crystal & symmetry & case & theory & remark & result \\
\hline
VNiGe & P2₁/m & (010) slab, 4.0 Å thick film & HSEsol+SOC & - & density of states within about 0.2 eV of the Fermi energy 0.423 states/eV per atom \\
plutonium(III) oxybromide & P4/nmm & (100) slab, 8.1 Å thick film & HSEsol & doubtful & CBM depth below vacuum 2.23 eV \\
Sc₁₀In₃Sb₃ & P-62m & - & GGA-PBEsol & - & lattice parameter along the a axis 8.342 Å; c 5.992 Å \\
MgLaRhGe2 & I-4m2 & (100) surface, 8.3 Å film & HSE & - & density of states within about 0.2 eV of the Fermi energy 0.416 states/eV per atom \\
L12 MnNi₃ & Pm-3m & germanium on the nickel site, substituted fraction x = 1/24 & r²SCAN & - & density of states within about 0.4 eV of the Fermi energy 0.601 states/eV per atom; near-EF spin polarization -27.73 %; largest atomic spin magnetic moment 3.642 Bohr magnetons \\
BaPdCl4 & Pbcn & Ga substituting for Pd, 1 in 4 & PBEsol+DMFT & - & maximum long-time d-shell magnetic moment in the paramagnetic phase 0.770 Bohr magnetons; instantaneous d-shell moment (maximum over sites) 0.916 Bohr magnetons \\
MgCuHfO4 & Imma & - & r²SCAN & - & lattice parameter along the a axis 6.087 Å; length of lattice vector b 6.348 Å; c 8.279 Å; mass density 6.858 g/cm³; average nearest-neighbor distance ⟨dNN⟩ 2.021 Å; mean separation ⟨d⟩ between hafnium and its 6 closest neighbors 2.077 Å \\
MgZrPdCu & F-43m & (110) slab, 9.1 Å thick film & DFT-LDA & - & work function 3.89 eV \\
BaSr₅N₃H₃ & P31m & - & GGA-PBEsol & - & Hill shear modulus 24.31 GPa; Young's modulus E in the Hill approximation 60.62 GPa; maximum phonon frequency at Γ (simulation cell) 743.2 1/cm; mixing energy relative to Ba₂NH and Sr₂NH in the P-3m1 structure 1.804 meV/atom; νH 0.247; aggregate compressional wave velocity VP 4.042 km s⁻¹ \\
Ta₃WSe₈ & - & neutral selenium vacancy (site 3 of 4) in a sheet, vs. pure elements, 36 atoms/cell & r²SCAN+SOC & doubtful: it includes the strain energy of another functional's geometry & formation enthalpy 2.84 eV \\
Mg₄Rh₂Ag₃ & P-3m1 & - & DFT-LDA & doubtful: it includes the strain energy of another functional's geometry & E_f -0.31 eV per atom \\
TaNbPd12Zn2 & I4/mmm & - & PET-MAD-S 1.6 (machine-learned potential) & - & B0 158 GPa \\